Q: What does r2SCAN meta-GGA give for mitrofanovite Pt$_3$Te$_4$ (r²SCAN geometry) (remark: without dispersion, so weakly bound layers or chains may lie too far apart)?
A: The product ρλ of resistivity and mean free path (constant mean free path, along a) is 17.0 ×10⁻¹⁶ Ω m², the product ρλ of resistivity and mean free path (constant mean free path, along c) is 47.1 ×10⁻¹⁶ Ω m² and the product ρλ of resistivity and mean free path (constant mean free path, from the conductivity's mean over directions) is 21.6 ×10⁻¹⁶ Ω m².

Q: What does r2SCAN+rVV10 give for P substituting for Si at the coincidence interface of Si-terminated CoSi2(111) with two sheets of graphene (substituting for Si 4.6 Å from the interface plane, one solute atom per 1.10 nm², matched at 3:7 surface cells, rotated by 10.9°, graphene strained by 0.1% and 0.1%) (remark: not checked against measurements; an idealized interface, with no sites tried inside the graphene)?
A: The segregation energy from a substitutional site in bulk CoSi2 (negative if bound) is 0.00 eV.

Q: What does r2SCAN + Boltzmann transport with a constant relaxation time give for orthorhombic AlPd$_2$Sr$_2$ (Fdd2, orthorhombic) (r2SCAN cell and atomic positions, with b > a > c) (remark: this method missed its lab check on Hall coefficients for a constant mean free path; the mean Hall coefficient's sign depends on the scattering that is assumed)?
A: The ordinary weak-field Hall coefficient at 295 K (negative if electron-like) (field along a) is -7.31 ×10⁻¹⁰ m³/C, the ordinary weak-field Hall coefficient at 295 K (negative if electron-like) (field along b) is -2.96 ×10⁻¹⁰ m³/C, the ordinary weak-field Hall coefficient at 295 K (negative if electron-like) (field along c) is -12.8 ×10⁻¹⁰ m³/C and the ordinary weak-field Hall coefficient at 295 K (negative if electron-like) (averaged over directions) is -7.71 ×10⁻¹⁰ m³/C.

Task: estimate the ωB97M-V/SMD//B3LYP-D4 result for the second transition state in the aqueous cleavage of the Si-Ge bond of Si(GeH3)(OH)2-GeH3 (a cluster model of SiGe) by water (helped by HF) (3 further explicit waters, etchant at 1 mol/L, direct path with no adduct; at this point: 2 H transfers).
Answer: intrinsic atomic orbital charge on the central Si 1.56 e and intrinsic atomic orbital charge on the leaving Ge -0.18 e

Q: What does scalar-relativistic MP2 give for a two-atom system of uncharged Ba and Bi in free space (lowest electronic state found, relative to the separated-atom limit) (remark: not checked against measurements)?
A: The interaction energy (1 Å apart) is 407.1 eV and the interaction energy (1.1 Å apart) is 268.7 eV.

Task: estimate the RPBE result for a Si substitutional on Al (Si$_\text{Al}$) in tetragonal Al$_3$Ru$_2$ (I4/mmm, tetragonal) (Al 4e site) (remark: not checked against measurements).
Answer: formation energy relative to that of Si's most stable site (extreme Ru-rich limit, where a native defect costs no energy) 0.00 eV, formation energy relative to that of Si's most stable site (extreme Al-rich limit, where a native defect costs no energy) 0.00 eV and formation energy relative to that of Si's most stable site (chemical potentials midway between their two extremes) 0.00 eV

Task: estimate the ωB97M-V/SMD//B3LYP-D4 with 12 explicit outer waters result for the binding of H$_3$PO$_4$ to [Ge(OH)$_4$] in water to give [Ge(H$_2$PO$_4$)(OH)$_3$(H$_2$O)] (ligand, in any protonation state: phosphate) (remark: not checked against measurements, and ωB97M-V/SMD's mean absolute error on binding constants is 1.8 log units).
Answer: log10 of the equilibrium constant at 25 °C 0.2 and standard Gibbs energy of reaction at 25 °C -1.0 kJ/mol

Task: estimate the r2SCAN ΔSCF on r2SCAN+rVV10 geometries result for an O atom (bonded to O, and to Ga of the surface) of intact adsorbed O3 on a-InGaZnO$_4$ functionalized with OH at 6.9 groups/nm² (coverage = 0.86/nm2) (remark: not checked against measurements; one small patch, and a learned potential made the glass; the surface is metastable, as it has a lower form; a bond of the surface opens).
Answer: core-level O 1s binding-energy shift (relative to O bonded to O in gaseous O3) -5.18 eV, initial-state part of the O 1s shift (relative to O bonded to O in gaseous O3) -2.74 eV and final-state (screening) part of the O 1s shift (relative to O bonded to O in gaseous O3) -2.44 eV